Calculations on a C atom (in C4H13N2OZr; bonded to 3 H and N; C-N 1.47 Å; one of 3 alike) of the adsorbed product of the step O-Zr(NMe2)3* + H2O → O-Zr(NMe2)2(OH)* + HNMe2 (earlier: Zr(NMe2)4 binds at O-H and loses NMe2 as HNMe2) on α-cristobalite SiO2(101) with 4.9 single silanols per nm² (coverage 0.61 per nm²) with r²SCAN ΔSCF on r²SCAN+rVV10 geometries (remark: not checked against measurements; the product may have lower forms) yield a C 1s CLS (reference: C coordinated to 3 H and 1 N in a free Zr(NMe2)4 molecule) of 0.05 eV, a C 1s core-level shift excluding final-state screening (vs. C coordinated to 3 H and one N in Zr(NMe2)4 gas) of 0.58 eV and a final-state (screening) part of the C 1s shift (relative to C bonded to 3 H and N in gaseous Zr(NMe2)4) of -0.53 eV.

With r²SCAN+rVV10, we obtain for the reaction Mg(C5H5)2(g) + NH2* → NH(MgC5H5)* + C5H6(g) (exchange with a surface group; the two bonds swap partners) at a surface Ga atom on otherwise clean In0.25Ga0.75N(10-10) surface (neighbouring N capped by H, 1.39 nm² simulation cell) (remark: not checked against measurements; a higher saddle may lie on the way; a lower path may exist; one random arrangement of the alloy; the saddle covers only a later part of the step) a ΔE‡_overall, largest rise from any state to a subsequent one, desorption step included of 2.39 eV.

Calculations on the gas-phase ion-pair formation e⁻ + SiH(OEt) → SiH⁻ + OEt⁺ (rearranged) + e⁻ with B2GP-PLYP-D3(BJ)//ωB97X-D3(BJ) (remark: not checked against measurements) yield a minimum energy thermochemically required for the reaction at 0 K of 9.78 eV.

Calculations on the reaction cyclo[C(CH2CH3)(SiCl)CHCHCHCH]* → cyclo[C(CH2CH3)(Si)CHCHCHCH]* + Cl* on Ni/Si-terminated NiSi(010) (axes b < a < c) with optB88-vdW//rev-vdW-DF2 (remark: the same calculation in rev-vdW-DF2 missed its lab check) yield an activation energy from the adsorbed reactant of 0.33 eV.

With r²SCAN+rVV10, we obtain for the etch step (*Si)SiI3 + I(g) → *Si• + SiI4(g) (I• breaking the last Si-Si back bond; once the site has reacted with 2 HI) on dimer-reconstructed Si(100)-(2×1) surface with each dimer atom capped by one H (1.18 nm^2 surface supercell) (remark: its electronic state is in doubt; other bonds change too; without the halogen atom's spin-orbit coupling) a ZPE correction to ETS (referenced to separated reactants) of -0.02 eV.

Calculations on the reaction Hf(HCOO)3* + F* → Hf vacancy + HfF(HCOO)3(g) at a top Hf atom (originally bonded to 5 F and 1 O) on amorphous HfO2 film surface carrying 6.7 fluorine atoms per nm² (1.19 nm^2 surface supercell) with r²SCAN+rVV10 (remark: not checked against measurements; a state may be metastable; one patch of a glass that a learned potential made; the surface is metastable, as it has a lower form) yield an etch product desorption energy of 5.44 eV.

With HSE06 (relaxed in HSE06), we obtain for the +2 charge state of the peroxide created when holes self-trap in amorphous 10:1:1 In-Ga-Zn oxide (remark: a learned potential made the glass; not checked against measurements, and a related check on crystals missed) a standard deviation over sites at the top of the valence band of the effective correlation energy U of 0.15 eV.

Calculations on the removal of one surface atom as Mo(g) on bare Mo(100) following nitrogen adsorption, 10.1 × 10¹⁴ cm⁻² N added (0.79 nm^2 surface supercell) with RPBE//r²SCAN+rVV10 (remark: not checked against measurements; a rebuilt layer, which a real surface needn't reach; an upper bound; r2SCAN+rVV10's magnetism here may be an artefact) yield an energy required for removal at the least strongly held site found, any ligands being taken from the surface of 6.19 eV.

With optB88-vdW on rev-vdW-DF2 geometries, we obtain for an ordered monolayer of the carboxylic acid C7H6O2 (R-COOH → RCOO* + ½ H2, R = phenyl) on bare (111)-oriented copper surface (remark: this kind of calculation missed its lab check) an optimal packing density among 3.64, 4.55 and 5.21 (lowest energy per molecule) of 4.55 molecules/nm².

With PBEsol on HSE06 geometries, we obtain for Fe_Al in corundum (alumina) (charge state -1, total spin 2, approximate point group C1) a total spin population on the Al atoms of 0.03 electrons, a total spin population on the Fe atoms of 3.52 electrons and a total spin population on the O atoms of 0.45 electrons.

Calculations on the reaction CH2OH* → CH2* + OH* on Hf/N-terminated HfN(100) with harmonic transition-state theory on RPBE//rev-vdW-DF2 (remark: the program warned about an electronic state) yield a log10 k_fwd (s⁻¹) at 200 °C of 9.2, a log10 k_fwd (s⁻¹) at 300 °C of 10.0, a log10 k_fwd (s⁻¹) at 400 °C of 10.5 and a common logarithm of the rate constant of the back reaction in s⁻¹ per site, at 300 °C and unit coverages of -2.7.

Calculations on the reaction MoF6 → MoF5* + F* at a full inhibitor layer of aniline (bound by aniline → C6H6N* + ½ H2; 2.0 per nm²) on bare W(110) (1.48 nm² cell) with rev-vdW-DF2//r²SCAN+rVV10 (remark: not checked against measurements; other bonds change too) yield an E(adsorbed products) − E(separated reactants) of -4.31 eV.

Calculations on Ta_i in A-lanthanum oxide (chemical potentials referenced to the elemental phases) with rev-vdW-DF2 with HSE06 band edges (remark: a lower state may be missing; an unsure finite-size correction; not checked against measurements) yield a formation energy with the Fermi level at midgap of 1.59 eV and an energetically most favorable charge state, Fermi level halfway between VBM and CBM of 5 e.

With harmonic transition-state theory on r²SCAN+rVV10//rev-vdW-DF2, we obtain for Ti(HCl)(NH)Cl3* → Ti(NH)Cl3* + HCl* on N/Ti-terminated TiN(100) (remark: the same calculation in rev-vdW-DF2 missed its lab check on barriers; freeing the products takes more than this barrier; only an estimate, as no saddle converged; a reactant or product has no intact minimum) a log10 k_fwd (s⁻¹) at 200 °C of 10.2, a log10 k_fwd (s⁻¹) at 300 °C of 10.6 and a log10 k_fwd (s⁻¹) at 400 °C of 10.9.

Calculations on P-doped 3C-SiC (F-43m) with 6.25% of the C sites substituted (3.0×10²¹ cm⁻³) (non-SOC calculation, ordered array of neutral impurities, host at its undoped r2SCAN lattice constants) with HSE06 on r²SCAN geometries (remark: not checked against measurements) yield a doping-induced energy shift of the bottom level of the split CB edge manifold of -0.746 eV, a CB-edge spectral weight in the lowest split level of 32 %, a doping-induced energy shift of the second level from the bottom of the split CB edge manifold of -0.060 eV and a spectral weight of the second-lowest level of the split conduction band edge of 66 %.

With ωB97M-V//ωB97X-D3(BJ), we obtain for gaseous IrH(CH3O)(acac) (acac: acetylacetonate) a GS spin multiplicity of 1.

With HSE06, we obtain for interstitial N in HfZrO4 (space group Pc) (an ordered alloy, in the lowest form on its migration path) (remark: a rival form or path lies close; not checked against measurements) a V_rel (q = -3, EF = VBM) of 10.3 Å3 and a relaxation volume in charge state -3 with the Fermi level at the conduction band minimum of 5.0 Å3.

With r²SCAN+rVV10, we obtain for one H2O molecule in amorphous SiO_x (x = 1.75) in a supercell of composition Si40O70 (at the migration bottleneck of one glass model, inside a ring with 7 Si and 6 O members, centred 1.98 Å from the nearest atom before gas insertion, tightest contact 1.80 Å from guest H to host O) (remark: the glass is a bond-switching model) a hop length d over the migration barrier of 2.8 Å, a largest net host-atom displacement for the hop across the barrier of 0.5 Å, a single-jump Ea from the less stable side (coarser settings) of 0.16 eV and a saddle-point energy of that single hop relative to its lower-energy endpoint (lower-precision settings) of 0.46 eV.

With r2SCAN, we obtain for an O atom (bonded to 1 Ga and 2 Zn; 1.53 Å from the defect) at interstitial H (charge -1; as a hydroxyl; nearest metals Zn at 2.4 Å, Ga at 2.5 Å, Zn at 2.6 Å, Ga at 2.7 Å and Zn at 2.7 Å) in amorphous In-Ga-Zn-O (In:Ga:Zn = 1:2:1) (remark: such values missed their lab check; a learned potential made the glass; it may ionize in a larger cell; metals trap two of the electrons, and in HSE06 such forms are almost never as stable as charge +1) a ¹⁷O quadrupolar coupling constant C_Q of 4.72 MHz and an EFG asymmetry parameter η of 0.35.

Calculations on Zn_C in zincblende silicon carbide (q = +4, off-site relaxation to a geometry resembling Zn_i + neighboring vacancy) with HSE06 (remark: from a small supercell, whose images affect the defect strongly) yield an on-site force constant of Zn along the softest direction of 7.8 eV/Å², a Zn self-force constant in the principal direction of intermediate stiffness of 14.9 eV/Å² and a largest eigenvalue of the on-site force-constant matrix of Zn of 14.9 eV/Å².

With r2SCAN, we obtain for an O vacancy with added N near the interface of amorphous Al2O3 on amorphous InGaZn4O7 (1.0 Å into the amorphous InGaZn4O7 from interface 1) (remark: one site in one model; a metastable level in HSE06; the glass itself may hold the carrier; includes a wider rearrangement of the stack; the same calculation in HSE06 missed its lab check) a defect level (+2/+1) above EV of a-InGaZn4O7 of 0.72 eV and a defect level (+1/0) above EV of a-InGaZn4O7 of 0.02 eV.

With r²SCAN+rVV10, we obtain for an F atom (bonded to C; one of 6 alike) of intact adsorbed hexafluoroacetylacetone (enol) on Ru(0001) surface with a 1/4 ML p(2×2) oxygen adlayer in hcp hollow sites (surface coverage 0.99 nm⁻²) a fluorine–carbon bond length of 1.34 Å and a vertical distance above the highest heavy atom of the adsorbate-free surface of 2.8 Å.

With PBE0-D3(BJ), we obtain for gaseous SiF3CH3 a C–H distance of 1.09 Å, a Si–C distance of 1.83 Å and a Si–F distance of 1.58 Å.

With DD-PBE0 on r²SCAN geometries, we obtain for Cu interstitial in a-La2Hf2O7 (in charge state +1, EF = (E_VBM + E_CBM)/2, averaged over the most favourable site per cell) (remark: not checked against measurements; a learned potential made the glass) a solution energy relative to a free copper atom of -2.43 eV.